PBEsol ΔSCF on HSE06 geometries gives an added F atom (bonded to 1 Al at 1.76 Å and 1 In at 2.28 Å with an angle of 134°; 0.4 Å into the amorphous Al2O3 from the interface) at an O vacancy with added H and F (charge +2; 0.1 Å into the amorphous Al2O3 from the interface) in a stack of all-amorphous Al2O3-on-InGaZnO4 stack (remark: atoms' shifts narrowly missed their lab check; one small model of the interface; includes a wider rearrangement of the stack) a core-level F 1s binding energy (on a scale that puts the mean O 1s line of the amorphous Al2O3 at 531 eV, calibrated to one measured line of each element) of 686.52 eV.

DFT-r2SCAN predicts that an O atom (bonded to 4 Zn; 2.82 Å from the defect) at an O vacancy holding one H (charge +1; as H on metal; the missing O was bonded to 1 Ga and 2 Zn; nearest metals Ga at 1.7 Å, Zn at 1.9 Å, Zn at 2.1 Å, Ga at 3.2 Å and Zn at 3.2 Å) in amorphous Ga-Zn oxide (Ga:Zn = 1:5) (remark: such values missed their lab check; a learned potential made the glass) has a quadrupole coupling C_Q of ¹⁷O of 3.43 MHz and a field-gradient asymmetry η of 0.61.